First-principles data

IrMoNb2 (space group #225) was studied in WC, where its density of states within about 0.2 eV of the Fermi level equals 0.875 states/eV per atom and its mean Fermi velocity equals 3.948 10⁵ m/s.
Au2Br3Cl (space group #6) (under an applied pressure of 2 GPa) was studied in BEEF-vdW, where its density of states within about 0.2 eV of the Fermi level equals 0.766 states/eV per atom.
Bi4Se2S (space group R-3m) (at 1.5 GPa) was studied in DFT (LDA), where its density of states within about 0.2 eV of the Fermi level equals 0.081 states/eV per atom.
Within DFT-PBEsol, Pd5MnP (space group #123) is found to have a density of states within about 0.2 eV of the Fermi level of 0.288 states/eV per atom, a spin polarisation near the Fermi level of 48.50 %, a shear modulus (Hill average) of 71.65 GPa, a Young's modulus (Hill average) of 190.7 GPa, an elastic constant C11 of 265.6 GPa and an elastic constant C12 of 171.1 GPa.
MoTi3Ge2 (space group #123) was studied in mBEEF, where its density of states within about 0.2 eV of the Fermi level equals 0.615 states/eV per atom.
Within r²SCAN+rVV10, SnHf2Se4Te2 (space group #156) is found to have a density of states within about 0.2 eV of the Fermi level of 0.147 states/eV per atom, a shear modulus (Hill average) of 18.23 GPa, a Young's modulus (Hill average) of 45.63 GPa, an elastic constant C11 of 97.56 GPa, an elastic constant C12 of 25.93 GPa and an elastic constant C13 of 9.43 GPa.
Al5W3 (space group #47) was studied in DFT-HSE06, where its density of states within about 0.2 eV of the Fermi level equals 0.401 states/eV per atom.
AgTi4 (space group #139) was studied in DFT-PBEsol, where its density of states within about 0.2 eV of the Fermi level equals 1.265 states/eV per atom, its shear modulus (Hill average) equals 45.34 GPa, its Young's modulus (Hill average) equals 120.6 GPa, its elastic constant C11 equals 190.1 GPa, its elastic constant C12 equals 55.62 GPa and its elastic constant C13 equals 104.6 GPa.
Y3LaSb2Se2 (space group #6) (-1.5% isotropic strain within the (100) plane) was studied in DFT (LDA), where its density of states within about 0.2 eV of the Fermi level equals 0.427 states/eV per atom.
TaMo2S2Se4 (space group P3m1) was studied in HISS+SOC, where its density of states within about 0.2 eV of the Fermi level equals 0.346 states/eV per atom.
Within HISS, Sr2NbO4 (space group I4/mmm) (at 20 GPa) is found to have a density of states within about 0.2 eV of the Fermi level of 0.230 states/eV per atom.
Ni8Sn (space group I4/mmm) was studied in DFT-PBEsol, where its density of states within about 0.2 eV of the Fermi level equals 1.443 states/eV per atom, its spin polarisation near the Fermi level equals -53.44 %, its shear modulus (Hill average) equals 83.61 GPa, its Young's modulus (Hill average) equals 221.4 GPa, its elastic constant C11 equals 346.3 GPa and its elastic constant C12 equals 111.0 GPa.
Ge3C (space group #160) (under uniaxial strain of -2.25% in the [11-20] direction, other dimensions fixed) was studied in DFT-r2SCAN (remark: doubtful: the average over energy may be far from the value at the Fermi level itself, and can even change the other way), where its density of states within about 0.2 eV of the Fermi level equals 0.123 states/eV per atom.
RuIrW2 (space group #123) was studied in DFT-r2SCAN, where its density of states within about 0.2 eV of the Fermi level equals 0.704 states/eV per atom, its mean Fermi velocity equals 5.855 10⁵ m/s, its shear modulus (Hill average) equals 166.8 GPa, its Young's modulus (Hill average) equals 430.6 GPa, its elastic constant C11 equals 649.0 GPa and its elastic constant C12 equals 123.1 GPa.
Ir2Na (space group #227) was studied in HISS, where its density of states within about 0.2 eV of the Fermi level equals 0.438 states/eV per atom, its shear modulus (Hill average) equals 60.35 GPa, its Young's modulus (Hill average) equals 162.3 GPa, its elastic constant C11 equals 245.0 GPa, its elastic constant C12 equals 139.5 GPa and its elastic constant C44 equals 66.01 GPa.
Al5Ru (space group #164) was studied in DFT (LDA), where its density of states within about 0.2 eV of the Fermi level equals 0.445 states/eV per atom.
Within TM, Ir3Ca2As (space group #166) is found to have a density of states within about 0.2 eV of the Fermi level of 0.518 states/eV per atom.
Within DFT (LDA), ZrAuPdAl (space group F-43m) is found to have a density of states within about 0.2 eV of the Fermi level of 0.443 states/eV per atom and a mean Fermi velocity of 5.716 10⁵ m/s.
Within DFT-HSE06, Al3In2N4Sb (space group #160) is found to have a density of states within about 0.2 eV of the Fermi level of 0.075 states/eV per atom.
CdPd (space group #221) was studied in DFT-HSE06, where its density of states within about 0.2 eV of the Fermi level equals 0.347 states/eV per atom.
V (space group #229) (-1.5% axial strain in the [111] direction) was studied in AM05 (remark: doubtful: the average over energy may be far from the value at the Fermi level itself, and can even change the other way), where its density of states within about 0.2 eV of the Fermi level equals 1.727 states/eV per atom.
Within DFT-PBEsol, TiMoCAs (space group P-6m2) (on the lattice of TiNbCAs) is found to have a density of states within about 0.2 eV of the Fermi level of 0.438 states/eV per atom.
TaYC2 (space group #166) was studied in HSE12, where its density of states within about 0.2 eV of the Fermi level equals 0.101 states/eV per atom.
Sc3C (space group #193) was studied in DFT-HSE06, where its density of states within about 0.2 eV of the Fermi level equals 1.115 states/eV per atom.